DFT results

Sc₂W₂BC₂ [P1, no. 1], -1.6% equibiaxial strain in (001)
functional: DFT-PBEsol
V/N: 12.7 A^3/atom

SrPd₅Ge₂ [Immm, no. 71], +2.4% equibiaxial strain in (001)
functional: DFT-r2SCAN
V/N: 18.3 A^3/atom

Cd₇S₃Te₄ [R3m, no. 160]
functional: PBEsol+D3
V/N: 28.6 A^3/atom

ordered Hg₀.₄Zn₀.₆Se₀.₆Te₀.₄ [Cm, no. 8]
functional: DFT-HSE06
V/N: 27.7 A^3/atom